Compound & Symmetry & Method & K$_{0}$ [GPa] \\
\hline
LaGa$_{6}$Si & P4/mmm & PET-MAD-S 1.6 (machine-learned potential) & 73 \\